We ran ωB97X-D3(BJ) on the transition state of the gas-phase protolysis Ti(CH3O)2F2 + CH3OH → Ti(CH3O)3F + HF (singlet path) and found that its H-F distance (forming bond) is 1.11 Å and its Mayer bond order of the forming H-F bond is 0.54.
We ran transition-state theory on r2SCAN+rVV10 on one adsorbed Sb atom on the bare (110) surface of NiAl (remark: this method missed its lab check on barriers) and found that its adatom hop rate per path along the easy diffusion direction at 25 °C is 1700 s⁻¹, its adatom hop rate per path along the easy diffusion direction at 100 °C is 120000 s⁻¹, its adatom hop rate per path along the easy diffusion direction at 250 °C is 1.5e+07 s⁻¹ and its adatom hop rate per path along the easy diffusion direction at 400 °C is 2.2e+08 s⁻¹.
We ran r2SCAN+rVV10 on a Pca2_1 ZrO₂ (101) slab in vacuum (8 cation layers) (c-axis polarization, 1 H₂O added to each side of the slab, in-plane cell area 37 Å²) (remark: not checked against measurements; it may have no barrier to the lower form; only metastable) and found that its bulk-referenced out-of-plane strain between cation planes 7 and 8 (labeled from the face with positive bound polarization charge) is -7.1 %.
When Bᵢ migration in hexagonal Ti₂AlN (space group #194) (in the (001) plane, along the fastest direction, B₂H₆ and H₂ at 1 bar each, hypothetical dilute solid solution with no compound phases) is calculated with r2SCAN+rVV10 + harmonic transition-state theory on rescaled r2SCAN geometries and vibrations (remark: not checked against measurements; beyond the dilute limit, so only a formal value), the log₁₀[Φ/(atoms m⁻¹ s⁻¹)] at 400 °C is 13.9 and the log₁₀[Φ/(atoms m⁻¹ s⁻¹)] at 800 °C is 19.0.